Relaxed structures from a DFT study of an Al vacancy near the interface of SiO2 on the polar faces of Al0.25Ga0.75N

They can include metastable forms and reference structures, such as a clean host or a free molecule. Learned potentials proposed many of the starting structures, and made any amorphous part.

A periodic cell (Al19Ga59H6N75O73Si33, charge +3), relaxed in HSE06:
265
Lattice="11.4786 0 0 -0.4415 11.4701 0 0.8757 -0.6175 24.9292" pbc="T T T"
N 2.329 8.807 0.331
N 8.57 6.986 0.424
Ga 4.187 9.286 0.465
N 4.701 11.102 0.531
N 5.471 7.783 0.584
N 9.461 4.096 0.717
N 6.306 4.808 0.702
N 3.32 5.676 0.677
N 0.23 6.406 0.702
Ga 7.286 8.415 0.677
N 1.938 0.364 0.846
N 7.822 10.243 0.811
N 10.398 1.065 0.913
N 7.275 1.835 0.868
N 1.077 3.346 0.854
N 10.823 9.5 0.868
N 4.17 2.655 0.957
Ga 1.994 7.002 1.247
Ga 10.345 7.641 1.193
Ga 6.852 0.019 1.34
Ga 3.782 0.814 1.31
Ga 11.224 4.66 1.345
Ga 8.069 5.315 1.29
Al 1.136 10.018 1.287
Al 0.632 1.601 1.43
Ga 9.061 2.328 1.408
Ga 2.826 3.943 1.438
Al 5.049 6.079 1.401
Al 9.532 10.787 1.406
Ga 5.945 3.111 1.505
N 5.002 5.984 3.2
N 2.046 7.009 3.248
N 10.315 7.692 3.196
N 1.225 9.92 3.22
N 6.835 0.068 3.293
N 3.78 0.803 3.285
N 0.673 1.588 3.303
N 11.21 4.666 3.291
N 8.069 5.402 3.257
N 9.488 10.738 3.299
N 9.027 2.355 3.351
N 5.96 3.149 3.412
N 2.809 3.947 3.365
N 4.373 9.076 3.845
Ga 2 0.292 3.905
Ga 10.402 1.109 3.945
Ga 9.459 4.132 3.948
Al 6.301 4.96 3.918
Al 3.344 5.709 3.886
Ga 0.267 6.436 3.884
Ga 10.858 9.465 3.884
Ga 7.26 1.901 3.996
Ga 4.152 2.655 3.952
Ga 1.064 3.39 3.957
Ga 8.799 6.946 4.021
Al 2.43 8.676 4.042
Ga 4.669 11.132 4.016
Ga 7.774 10.549 4.075
N 5.431 8.689 4.441
N 5.385 8.179 5.707
N 1.951 0.338 5.84
N 6.338 4.982 5.819
N 3.23 5.768 5.804
N 0.193 6.448 5.849
N 10.784 9.513 5.819
N 10.339 1.102 5.868
N 7.213 1.835 5.918
N 4.127 2.661 5.884
N 1 3.435 5.881
N 9.452 4.211 5.879
N 8.537 7.249 5.851
N 2.353 8.739 5.919
N 7.647 10.333 5.928
N 4.602 11.058 5.943
Ga 3.685 0.883 6.536
Ga 0.634 1.625 6.514
Ga 9.005 2.388 6.497
Ga 5.904 3.184 6.518
Ga 2.781 3.958 6.474
Al 11.198 4.689 6.481
Ga 4.979 6.171 6.503
Al 1.925 6.966 6.486
Ga 10.351 7.756 6.517
Ga 7.217 8.524 6.525
Al 4.04 9.339 6.545
Ga 1.036 10.056 6.534
Ga 9.487 10.791 6.524
Al 6.763 0.118 6.576
Ga 8.077 5.433 6.563
N 6.767 0.121 8.433
N 0.658 1.584 8.441
N 8.989 2.388 8.397
N 2.817 3.932 8.397
N 11.19 4.677 8.351
N 1.928 6.964 8.359
N 10.287 7.784 8.434
N 7.136 8.492 8.449
N 4.175 9.253 8.402
N 9.454 10.772 8.425
N 3.672 0.903 8.465
N 5.873 3.24 8.453
N 8.044 5.453 8.483
N 5.064 6.274 8.465
N 1.066 10.111 8.472
Ga 10.322 1.112 9.03
Al 4.12 2.694 8.978
Ga 0.122 6.463 8.993
Ga 2.369 8.762 8.977
Al 1.963 0.387 9.118
Ga 7.219 1.932 9.073
Ga 1.039 3.4 9.074
Ga 9.431 4.169 9.053
Ga 3.273 5.696 9.065
Ga 8.523 7.247 9.139
Ga 7.671 10.297 9.053
Ga 4.559 11.07 9.092
Al 6.323 4.966 9.16
Al 5.422 8.025 9.181
Ga 10.788 9.55 9.162
N 4.089 2.747 10.799
N 10.303 1.126 10.915
N 9.434 4.117 10.947
N 0.157 6.5 10.899
N 2.359 8.695 10.891
N 7.704 10.303 10.948
N 2.005 0.41 11.048
N 7.255 1.935 11.004
N 0.991 3.323 11.005
N 3.207 5.739 11.023
N 4.531 11.044 11.049
N 6.309 4.953 11.104
N 8.535 7.259 11.059
N 5.347 8.095 11.146
N 10.837 9.596 11.133
Al 1.876 6.963 11.239
Ga 6.799 0.127 11.551
Ga 3.816 1.034 11.584
Al 0.552 1.552 11.605
Al 9.026 2.384 11.591
Ga 5.816 3.101 11.606
Ga 11.195 4.681 11.565
Ga 9.438 10.847 11.625
Ga 2.75 3.908 11.673
Ga 8.158 5.42 11.684
Ga 7.219 8.554 11.714
Al 3.943 9.354 11.684
Ga 1.192 10.074 11.657
Ga 4.969 6.235 11.827
Ga 10.332 7.749 11.787
O 5.035 1.974 13.037
O 2.645 9.78 13.116
O 11.706 0.941 13.205
H 2.803 3.812 13.193
O 6.937 -0.057 13.311
O 9.317 2.142 13.271
O 11.369 5.169 13.287
H 10.52 7.856 13.305
O 8.682 5.255 13.387
O 7.525 8.927 13.471
O 4.937 6.089 13.642
O 9.077 11.048 13.732
Si 10.294 1.093 13.99
Si 7.489 10.416 14.062
Si 10.062 5.25 14.216
O 3.194 7.714 14.626
Si 5.163 2.278 14.657
Si 2.968 9.302 14.697
O 6.337 3.419 14.765
O 4.379 10.035 14.894
Si 4.076 6.383 14.976
O 3.687 2.72 15.136
O 10.134 4.01 15.235
O 2.955 5.233 15.236
O 10.051 6.569 15.186
O 10.608 1.466 15.521
O 5.572 1.015 15.555
O 6.899 10.484 15.573
O 1.12 3.243 15.698
Si 2.651 3.754 15.823
O 1.853 9.619 15.817
Si 5.347 10.918 15.843
O 7.696 5.614 15.88
Si 11.038 2.966 16.036
Si 7.07 4.099 16.058
O 4.968 6.613 16.345
Si 8.892 6.683 16.288
O 8.597 8.279 16.539
O 10.871 9.675 16.636
O 8.089 3.048 16.74
O 5.865 4.296 17.125
Si 0.919 9.429 17.144
O 4.846 10.57 17.329
O 2.949 3.782 17.388
Si 9.435 9.409 17.355
O 10.576 3.08 17.594
O 8.577 10.758 17.636
Si 5.518 5.782 17.66
O 9.4 6.181 17.742
O 1.056 7.952 17.841
Si 9.017 2.993 18.076
O 1.348 10.55 18.256
O 6.847 6.292 18.492
Si 3.07 4.613 18.74
O 4.327 5.637 18.735
Si 5.334 -0.441 18.87
Si 8.425 0.067 18.944
O 8.824 1.615 18.873
O 1.756 5.541 18.946
Si 8.353 5.785 18.907
O 9.856 8.946 18.862
O 4.431 0.894 19.089
O 8.517 4.179 19.082
O 6.853 -0.05 19.157
Si 1.345 7.082 19.193
Si 1.636 -0.377 19.783
O 3.314 3.437 19.814
O 4.432 9.741 19.77
O 2.586 7.8 19.938
O 2.074 1.161 20.026
Si 3.547 1.863 20.053
O 11.531 6.999 20.19
Si 9.894 9.873 20.194
O 8.837 6.517 20.267
O 8.611 10.828 20.267
O 11.158 10.863 20.273
Si 3.237 9.088 20.638
O 2.114 10.232 20.799
Si 10.14 7.167 20.965
O 9.895 8.734 21.347
O 4.373 1.921 21.455
O 5.803 -0.24 22.029
O 3.615 8.606 22.171
O 10.172 6.421 22.443
Si 5.268 1.186 22.536
O 7.38 6.148 23.173
O 1.486 7.314 23.224
O 6.553 1.883 23.305
O 5.345 4.04 23.267
O 11.553 4.242 23.314
O 2.764 4.648 23.304
O 10.152 1.923 23.427
O 4.712 6.483 23.401
Si 2.632 8.388 23.441
Ga 6.146 10.461 23.405
O 7.911 10.724 23.391
O 8.924 4.355 23.467
Si 9.015 6.244 23.537
O 5.932 8.635 23.49
O 1.541 0.883 23.557
O 2.007 9.881 23.617
O 10.441 10.237 23.648
O 4.153 0.672 23.692
Ga 7.037 3.662 23.73
Ga 1.247 5.562 23.653
Si 6.167 7.069 23.712
O 8.693 8.081 23.712
Si 4.211 4.982 23.816
Ga 11.266 0.548 23.85
Si 10.302 3.457 23.852
Si 8.976 9.68 23.902
Si 2.747 -0.052 24.007
H 8.119 1.225 24.774
H 1.975 2.723 24.759
H 11.668 8.995 24.777
H 5.105 2.076 24.873

A periodic cell (Al19Ga59H6N75O73Si33, charge +2, net moment 1 μB), relaxed in HSE06:
265
Lattice="11.4786 0 0 -0.4415 11.4701 0 0.8757 -0.6175 24.9292" pbc="T T T"
N 2.234 8.813 0.322
N 8.421 7.192 0.529
Ga 4.082 9.321 0.47
N 4.625 11.123 0.596
N 9.376 4.141 0.677
N 6.222 4.849 0.699
N 3.242 5.684 0.675
N 0.117 6.433 0.686
N 5.367 7.843 0.711
N 1.01 3.364 0.848
N 1.875 0.377 0.857
N 7.222 1.879 0.887
N 10.746 9.527 0.883
N 7.734 10.243 0.919
N 10.352 1.102 0.956
N 4.113 2.677 0.958
Ga 7.992 5.38 1.241
Ga 1.896 6.996 1.2
Ga 10.247 7.683 1.246
Ga 3.721 0.844 1.31
Ga 11.133 4.675 1.315
Al 1.046 10.037 1.255
Ga 6.793 0.075 1.374
Ga 9.011 2.384 1.412
Ga 2.761 3.957 1.426
Al 4.966 6.085 1.413
Ga 7.07 8.46 1.425
Al 9.47 10.824 1.444
Al 0.58 1.626 1.454
Ga 5.897 3.156 1.504
N 8.031 5.441 3.236
N 4.95 5.96 3.208
N 1.959 6.993 3.209
N 10.214 7.712 3.233
N 1.132 9.963 3.188
N 6.832 0.101 3.319
N 3.742 0.816 3.289
N 0.646 1.608 3.319
N 11.166 4.669 3.268
N 9.445 10.783 3.323
N 9.014 2.404 3.356
N 5.936 3.146 3.414
N 2.764 3.959 3.359
N 6.996 8.501 3.536
Ga 1.964 0.319 3.901
Ga 10.352 1.122 3.941
Ga 4.128 2.704 3.943
Ga 1.021 3.413 3.95
Ga 9.396 4.213 3.93
Al 6.296 4.96 3.888
Al 3.299 5.72 3.876
Ga 0.119 6.437 3.867
Ga 10.742 9.484 3.877
Ga 7.275 1.916 3.992
Ga 8.47 7.169 3.978
Al 2.068 8.624 4.006
Ga 7.696 10.326 4.006
Ga 4.71 11.323 4.069
N 5.703 8.524 4.2
N 5.631 8.186 5.578
N 1.984 0.349 5.832
N 6.392 4.973 5.794
N 3.282 5.778 5.789
N 0.244 6.462 5.833
N 2.475 8.746 5.793
N 10.84 9.516 5.815
N 10.374 1.127 5.87
N 7.244 1.853 5.919
N 4.153 2.664 5.878
N 1.033 3.454 5.878
N 9.488 4.225 5.873
N 8.602 7.241 5.897
N 7.706 10.358 5.93
N 4.655 11.061 5.922
Ga 5.078 6.232 6.404
Al 1.983 6.96 6.445
Al 4.219 9.291 6.408
Ga 3.714 0.887 6.527
Ga 0.66 1.644 6.499
Ga 9.039 2.413 6.481
Ga 5.94 3.201 6.497
Ga 2.819 3.974 6.457
Al 11.228 4.703 6.467
Ga 8.129 5.457 6.545
Ga 10.38 7.745 6.494
Ga 7.33 8.547 6.544
Ga 1.096 10.068 6.502
Ga 9.518 10.812 6.494
Al 6.852 0.123 6.556
N 11.238 4.685 8.344
N 1.982 6.98 8.317
N 4.252 9.238 8.305
N 6.82 0.127 8.419
N 3.724 0.901 8.45
N 0.708 1.591 8.43
N 9.034 2.396 8.389
N 5.915 3.246 8.439
N 2.863 3.938 8.383
N 5.125 6.286 8.412
N 10.345 7.788 8.426
N 1.132 10.109 8.434
N 9.513 10.779 8.411
N 8.092 5.455 8.481
N 7.202 8.502 8.469
Ga 2.452 8.773 8.917
Ga 10.369 1.118 9.008
Al 4.168 2.699 8.955
Ga 9.474 4.177 9.04
Ga 3.343 5.709 9.01
Ga 0.176 6.473 8.97
Ga 7.731 10.305 9.039
Ga 4.615 11.055 9.043
Al 2.012 0.389 9.092
Ga 7.262 1.94 9.052
Ga 1.086 3.408 9.058
Al 6.37 4.976 9.127
Ga 8.581 7.247 9.128
Al 5.485 8.023 9.14
Ga 10.844 9.55 9.128
N 4.136 2.745 10.778
N 2.426 8.706 10.837
N 10.351 1.131 10.897
N 9.486 4.12 10.94
N 0.221 6.502 10.884
N 7.758 10.308 10.939
N 2.051 0.406 11.027
N 7.3 1.936 10.989
N 1.042 3.325 10.996
N 3.268 5.745 10.978
N 4.58 11.035 11.012
N 6.357 4.954 11.082
N 8.595 7.256 11.055
N 5.399 8.093 11.119
N 10.895 9.595 11.109
Al 1.944 6.973 11.181
Ga 6.847 0.126 11.527
Ga 3.865 1.027 11.545
Al 0.599 1.551 11.587
Al 9.073 2.385 11.572
Ga 5.862 3.103 11.584
Ga 2.804 3.918 11.642
Ga 11.246 4.686 11.552
Ga 1.248 10.065 11.621
Ga 9.494 10.847 11.596
Ga 8.204 5.42 11.669
Ga 7.273 8.553 11.689
Al 3.999 9.346 11.654
Ga 5.021 6.234 11.8
Ga 10.391 7.75 11.77
O 5.074 1.973 13.023
O 2.681 9.735 13.099
O 11.741 0.933 13.187
H 2.869 3.854 13.164
O 6.957 -0.068 13.291
O 9.353 2.135 13.255
O 11.382 5.162 13.282
H 10.581 7.859 13.289
O 8.694 5.243 13.385
O 7.551 8.921 13.454
O 4.991 6.068 13.618
O 9.104 11.043 13.723
Si 10.328 1.082 13.971
Si 7.514 10.411 14.043
Si 10.076 5.234 14.211
Si 5.188 2.26 14.645
O 3.26 7.686 14.62
Si 2.99 9.264 14.687
O 6.359 3.4 14.781
O 4.377 10.033 14.91
Si 4.139 6.354 14.96
O 3.707 2.694 15.123
O 10.154 3.992 15.231
O 3.008 5.212 15.218
O 10.069 6.544 15.194
O 5.594 0.999 15.549
O 10.645 1.451 15.503
O 6.917 10.47 15.553
O 1.146 3.24 15.687
Si 2.682 3.74 15.809
O 1.851 9.53 15.802
Si 5.368 10.903 15.845
O 7.732 5.569 15.904
Si 11.065 2.95 16.026
Si 7.101 4.057 16.08
O 5.031 6.569 16.334
Si 8.918 6.649 16.307
O 8.597 8.242 16.54
O 10.873 9.634 16.636
O 8.119 2.998 16.75
Si 0.92 9.369 17.14
O 5.904 4.258 17.156
O 4.89 10.555 17.339
O 2.976 3.779 17.374
Si 9.435 9.371 17.357
O 10.607 3.047 17.587
O 8.578 10.721 17.645
Si 5.564 5.754 17.67
O 9.434 6.166 17.765
O 1.022 7.909 17.884
Si 9.052 2.952 18.084
O 1.38 10.51 18.218
O 6.889 6.258 18.514
Si 3.1 4.602 18.732
O 4.353 5.633 18.724
Si 5.353 -0.467 18.886
O 8.861 1.572 18.881
Si 8.399 5.756 18.94
O 9.852 8.896 18.856
Si 8.443 0.028 18.965
O 1.783 5.518 18.954
O 4.454 0.872 19.093
O 8.56 4.146 19.081
O 6.87 -0.074 19.187
Si 1.333 7.041 19.239
Si 1.641 -0.388 19.732
O 3.355 3.42 19.794
O 4.427 9.714 19.772
O 2.061 1.159 19.933
Si 3.54 1.84 20.032
O 2.566 7.795 19.961
Si 9.919 9.829 20.183
O 11.158 10.854 20.195
O 8.879 6.466 20.315
O 11.547 6.886 20.271
O 8.623 10.769 20.279
Si 3.222 9.087 20.653
O 2.112 10.251 20.776
Si 10.16 7.122 21.054
O 9.998 8.712 21.337
O 4.284 1.865 21.472
O 5.757 -0.279 22.034
O 3.558 8.617 22.196
Si 5.193 1.138 22.546
O 10.091 6.493 22.601
O 5.296 4.055 23.25
O 1.414 7.306 23.197
O 11.438 4.234 23.272
O 2.712 4.724 23.296
O 7.404 6.229 23.33
O 6.422 1.841 23.352
O 10.16 1.859 23.417
O 8.745 4.045 23.359
Si 2.547 8.382 23.444
O 1.511 0.885 23.544
O 4.729 6.506 23.465
Ga 6.08 10.503 23.472
O 8.258 -0.583 23.596
Ga 1.13 5.549 23.635
O 8.565 8.315 23.566
O 5.858 8.675 23.573
O 1.908 9.871 23.629
O 4.105 0.605 23.706
Ga 6.993 3.626 23.704
Si 8.937 6.749 23.694
Si 10.171 3.417 23.783
Si 4.174 5.007 23.809
Si 6.163 7.12 23.846
O 10.339 10.261 23.765
Ga 11.252 0.545 23.899
Si 2.683 -0.068 24.02
Si 8.851 9.791 24.076
H 8.082 1.239 24.793
H 1.91 2.718 24.754
H 11.556 9.014 24.794
H 5.079 2.093 24.873

A periodic cell (Al19Ga59H6N75O73Si33, charge +1), relaxed in HSE06:
265
Lattice="11.4786 0 0 -0.4415 11.4701 0 0.8757 -0.6175 24.9292" pbc="T T T"
N 2.284 8.837 0.413
N 8.503 7.165 0.469
N 4.636 11.092 0.551
N 9.406 4.155 0.688
N 6.249 4.884 0.723
N 3.287 5.714 0.693
N 0.167 6.441 0.701
N 5.42 7.939 0.696
N 1.037 3.392 0.85
N 10.752 9.559 0.846
N 7.787 10.338 0.825
N 1.889 0.411 0.866
N 10.376 1.133 0.927
N 7.231 1.905 0.869
N 4.138 2.703 0.949
Ga 4.075 9.33 1.103
Ga 8.033 5.403 1.238
Ga 1.924 7.032 1.245
Ga 10.3 7.706 1.222
Ga 7.231 8.518 1.221
Ga 6.796 0.086 1.335
Ga 3.749 0.857 1.296
Ga 11.159 4.696 1.331
Al 5.018 6.162 1.304
Al 1.049 10.066 1.269
Al 0.597 1.652 1.45
Ga 9.02 2.39 1.402
Ga 2.788 3.975 1.416
Al 9.489 10.858 1.427
Ga 5.914 3.17 1.492
N 3.878 9.453 3.076
N 8.047 5.441 3.242
N 4.948 5.943 3.194
N 1.981 7.011 3.249
N 10.301 7.713 3.21
N 7.463 8.558 3.152
N 1.086 9.99 3.195
N 6.78 0.086 3.295
N 3.725 0.873 3.278
N 0.633 1.643 3.316
N 8.982 2.401 3.349
N 11.177 4.687 3.283
N 9.456 10.806 3.306
N 5.921 3.189 3.409
N 2.802 3.99 3.355
Ga 1.953 0.331 3.873
Ga 10.339 1.13 3.929
Ga 4.125 2.665 3.947
Ga 1.027 3.427 3.946
Ga 9.409 4.196 3.928
Al 3.211 5.731 3.935
Ga 0.174 6.468 3.878
Ga 8.572 7.171 3.92
Al 2.321 8.744 3.899
Ga 10.774 9.501 3.863
Ga 7.68 10.329 3.94
Ga 4.588 11.072 3.929
Ga 7.226 1.868 3.971
Al 6.374 4.927 3.95
N 1.944 0.338 5.819
N 6.342 4.961 5.83
N 3.238 5.752 5.822
N 2.405 8.737 5.808
N 10.779 9.509 5.811
N 10.328 1.111 5.862
N 7.2 1.828 5.904
N 4.121 2.652 5.885
N 1 3.44 5.876
N 9.449 4.211 5.874
N 0.2 6.447 5.85
N 8.544 7.234 5.857
N 7.634 10.309 5.88
N 4.602 11.01 5.88
N 5.429 8.016 6.114
Al 1.935 6.979 6.441
Al 6.772 0.082 6.502
Ga 3.697 0.849 6.486
Ga 0.623 1.62 6.479
Ga 8.991 2.392 6.465
Ga 5.906 3.168 6.502
Ga 2.779 3.947 6.469
Al 11.192 4.692 6.462
Ga 8.094 5.454 6.542
Ga 10.328 7.74 6.475
Ga 7.253 8.516 6.536
Al 4.097 9.299 6.488
Ga 1.051 10.04 6.466
Ga 9.448 10.786 6.461
Ga 5.007 6.174 6.551
N 11.191 4.664 8.341
N 1.939 6.958 8.332
N 6.767 0.101 8.389
N 3.679 0.884 8.434
N 0.658 1.572 8.418
N 8.985 2.379 8.379
N 5.874 3.221 8.448
N 2.815 3.915 8.397
N 10.289 7.768 8.415
N 4.174 9.238 8.388
N 1.073 10.091 8.425
N 9.448 10.763 8.39
N 8.043 5.439 8.483
N 5.063 6.226 8.528
N 7.155 8.48 8.489
Ga 2.376 8.754 8.942
Ga 10.319 1.097 8.984
Ga 7.218 1.905 9.036
Al 4.122 2.674 8.952
Ga 1.036 3.384 9.047
Ga 9.427 4.157 9.029
Ga 0.128 6.457 8.954
Ga 7.672 10.288 9.025
Ga 4.567 11.05 9.049
Al 1.965 0.367 9.062
Ga 3.272 5.676 9.059
Ga 8.532 7.231 9.13
Ga 10.786 9.537 9.098
Al 6.331 4.939 9.162
Al 5.429 8.003 9.162
N 4.093 2.724 10.782
N 10.306 1.111 10.88
N 9.44 4.099 10.933
N 0.162 6.483 10.871
N 2.361 8.681 10.867
N 7.705 10.291 10.933
N 2.003 0.386 11.007
N 7.26 1.911 10.979
N 0.994 3.303 10.986
N 3.203 5.718 11.031
N 4.537 11.023 11.025
N 6.321 4.925 11.111
N 8.544 7.238 11.061
N 5.349 8.076 11.145
N 10.837 9.579 11.089
Al 1.877 6.949 11.21
Ga 6.802 0.11 11.532
Ga 3.812 1.004 11.525
Ga 11.201 4.666 11.533
Al 0.554 1.532 11.564
Al 9.031 2.364 11.559
Ga 5.825 3.076 11.589
Ga 1.188 10.053 11.599
Ga 9.442 10.831 11.57
Ga 2.751 3.884 11.659
Ga 8.168 5.4 11.675
Ga 7.224 8.539 11.694
Al 3.947 9.333 11.663
Ga 4.977 6.213 11.81
Ga 10.342 7.736 11.755
O 5.062 1.975 13.032
O 2.675 9.744 13.108
O 11.714 0.924 13.171
O 9.326 2.126 13.244
H 2.801 3.762 13.18
O 6.941 -0.069 13.297
O 11.385 5.15 13.262
H 10.563 7.85 13.271
O 8.699 5.239 13.383
O 7.526 8.916 13.457
O 4.974 6.05 13.631
O 9.083 11.035 13.725
Si 10.304 1.073 13.958
Si 7.496 10.406 14.046
Si 10.085 5.232 14.197
Si 5.195 2.267 14.647
O 3.255 7.694 14.621
Si 2.996 9.275 14.686
O 6.371 3.405 14.771
O 4.386 10.037 14.914
Si 4.124 6.356 14.965
O 3.723 2.71 15.141
O 10.167 3.993 15.222
O 2.987 5.221 15.229
O 10.084 6.546 15.175
O 10.635 1.45 15.488
O 5.6 1.008 15.556
O 6.913 10.472 15.562
O 1.153 3.224 15.688
Si 2.683 3.744 15.819
O 1.873 9.551 15.812
O 7.738 5.586 15.885
Si 5.366 10.911 15.855
Si 11.069 2.943 16.015
Si 7.11 4.073 16.063
O 5.022 6.579 16.333
Si 8.932 6.661 16.285
O 8.628 8.257 16.521
O 10.908 9.647 16.638
O 8.129 3.015 16.734
O 5.912 4.271 17.138
Si 0.954 9.392 17.154
Si 9.464 9.385 17.347
O 4.877 10.57 17.347
O 2.973 3.788 17.384
O 10.613 3.046 17.575
O 8.606 10.736 17.626
Si 5.572 5.763 17.66
O 9.447 6.166 17.738
O 1.072 7.934 17.898
Si 9.057 2.962 18.071
O 1.413 10.535 18.227
O 6.902 6.273 18.486
Si 3.118 4.608 18.742
O 4.375 5.633 18.726
O 9.875 8.91 18.844
Si 5.366 -0.46 18.9
O 8.861 1.584 18.865
Si 8.41 5.769 18.915
Si 8.464 0.034 18.951
O 1.812 5.537 18.963
O 4.484 0.888 19.117
O 8.566 4.159 19.064
O 6.893 -0.083 19.165
Si 1.372 7.062 19.256
Si 1.673 -0.377 19.751
O 3.375 3.429 19.802
O 4.443 9.725 19.784
O 2.093 1.169 19.96
O 2.597 7.803 20.002
Si 3.572 1.852 20.065
O 11.564 6.897 20.249
Si 9.945 9.842 20.176
O 11.184 10.865 20.187
O 8.888 6.492 20.274
O 8.653 10.786 20.261
Si 3.257 9.099 20.696
O 2.135 10.255 20.794
Si 10.173 7.128 21.025
O 10.02 8.716 21.314
O 4.321 1.901 21.496
O 5.79 -0.236 22.066
O 3.623 8.655 22.227
O 10.1 6.459 22.536
Si 5.236 1.17 22.576
O 5.363 4.198 23.216
O 1.526 7.324 23.243
O 6.142 8.657 23.194
O 11.483 4.28 23.293
O 2.76 4.723 23.313
O 6.433 1.939 23.364
O 10.201 1.918 23.392
O 8.789 4.113 23.386
O 7.404 6.261 23.394
O 8.236 -0.556 23.541
O 1.556 0.898 23.525
O 4.696 6.612 23.538
Si 2.671 8.391 23.525
Ga 6.048 10.411 23.49
O 8.735 8.323 23.586
O 10.363 10.342 23.627
O 4.135 0.654 23.731
Ga 7.027 3.705 23.695
Ga 1.195 5.577 23.662
Si 8.969 6.732 23.654
O 1.995 9.877 23.668
Si 10.214 3.462 23.796
Si 4.209 5.079 23.817
Si 6.16 7.24 23.823
Ga 11.288 0.593 23.868
Si 2.723 -0.048 24.033
Si 8.885 9.859 23.982
H 8.076 1.26 24.774
H 1.936 2.749 24.755
H 11.57 9.042 24.756
H 5.112 2.122 24.865
